DFT results

With BEEF-vdW, we obtain for CaNb2Pt2 [Fmmm] a volume of 21.0 Å³/atom.
Calculations on lanthanum scandium oxide (LaSc3O6) [R3] with HSE06 hybrid DFT yield a volume of 12.7 Å³/atom.
With SevenNet-l3i5 (machine-learned potential), we obtain for Al2Si2O7 [P21/c] a volume of 10.7 Å³/atom.
With DFT (PBEsol), we obtain for half-Heusler NiZrGe [F-43m] a volume of 16.4 Å³/atom.